| Formula | Space group | System | Method | Remark | Result | experiment |
|---|---|---|---|---|---|---|
| L12 PdCu$_{3}$ | - | -3% biaxial strain in the (001) plane | MEAM (force field) | - | energy relative to the unstrained cell 10.64 meV/atom; mean in-plane stress, positive in tension -5.053 GPa | - |
| AlPN$_{2}$ | Amm2, no. 38 | - | PBE+D4 | - | calculated band gap 0.00 eV | - |
| RuCoIr$_{2}$Si$_{8}$ | P4mm, no. 99 | - | MACE-MPA-0 (machine-learned potential) | without LO-TO splitting | highest zone-center phonon frequency 361 cm⁻¹ | - |
| CoAg$_{2}$Cu | Pmm2, no. 25 | +3% biaxial strain in the (001) plane | MS2 | - | net magnetic moment 0.49 μB per atom | - |
| HfPtS4 | P2/m | - | PBE+D3(BJ) | - | mean electron effective mass 0.43 electron masses | - |
| CuPt-ordered Ga$_{0.5}$Al$_{0.5}$As | - | - | GFN1-xTB (tight binding) | - | lowest optical phonon at the zone centre (negative if imaginary) 44.15 cm⁻¹ | - |
| cubic PbTiO$_{3}$ | Pm-3m, no. 221 | started as Pmmm | DFT-PBE | - | lowest optical phonon at the zone centre (negative if imaginary) -183.6 cm⁻¹; mean electronic relative permittivity 8.545 | PbTiO3 (P4mm): electronic permittivity = 6.25 |
| Na$_{3}$Li$_{2}$FeO$_{4}$ | Pmn2$_{1}$, no. 31 | - | PBE+U | - | volume 12.2 Å³ per atom | - |
| SiNb$_{2}$N$_{3}$ | P-3m1, no. 164 | -2.4% biaxial strain in the (0001) plane | DFT-PBE | - | density of states within about 0.4 eV of the Fermi level 0.306 states/eV per atom; energy relative to the unstrained cell 24.30 meV/atom; mean in-plane stress, positive in tension -17.19 GPa | - |
| Ga$_{4}$PAs$_{2}$Sb | Cm, no. 8 | - | DFT-PBE | - | volume 24.5 Å³ per atom | - |
| Li$_{2}$SbBiO$_{6}$ | R3, no. 146 | - | DFT-PBEsol | doubtful | hole mass (harmonic mean over directions) 4.129 m_e | - |
| Pb$_{2}$SbNbO$_{6}$ | Amm2, no. 38 | - | DFT-PBEsol | - | formation energy -1.71 eV per atom | - |